Relaxed structures from a DFT study of the aqueous cleavage of the Hf-O bond of Hf(OH)3-OAl(OH)2(H2O) (a cluster model of doped or mixed HfO2) by HCl; 3 further explicit waters, its parts already together

They can include metastable forms and fragments. Learned potentials proposed many of the starting structures.

The reactants' complex (1 Al, 1 Cl, 14 H, 1 Hf and 10 O atoms, singlet), relaxed in B3LYP-D4 in a continuum of water:
27
pbc="F F F"
O 0.597 -1.28 -2.173
Al -0.85 -0.027 -1.73
O -1.05 0.478 -3.404
O -1.747 -1.326 -0.889
O 0.311 0.762 -0.555
Hf 1.439 -0.043 1.179
O -0.411 -1.356 1.339
O 2.728 1.495 1.066
O 2.238 -1.336 -0.207
Cl -2.874 1.744 1.636
O -2.265 1.284 -1.281
O 2.162 -0.875 2.797
O 0.026 1.285 2.364
H 0.326 -2.157 -2.485
H -0.432 0.088 -4.035
H -2.676 -1.147 -0.691
H 1.291 -1.417 -1.437
H -0.992 -1.428 0.506
H 2.704 2.185 0.389
H 2.584 -2.197 0.068
H 0.113 1.699 -0.405
H -2.472 1.465 -0.317
H -2.252 2.141 -1.736
H -0.267 -2.255 1.672
H 2.336 -1.359 3.609
H -0.935 1.417 2.11
H 0.367 2.161 2.607
